CsSc2Zr2N5 (#166) by DFT (r2SCAN) => heat of formation -1.71 eV atom⁻¹